Simulation summary

When ordered Cd₀.₂₅Hg₀.₂₅Zn₀.₅S₀.₅Se₀.₅ in P3m1, trigonal (3 + 3 superlattice) is calculated with SCAN (remark: doubtful: it includes the strain energy of another functional's geometry), the formation energy is -0.6 eV atom⁻¹.

When BaNi₂AsP in Cmmm, orthorhombic (1 + 1 superlattice) is calculated with DFT (PBE), the formation energy is -0.7 eV atom⁻¹.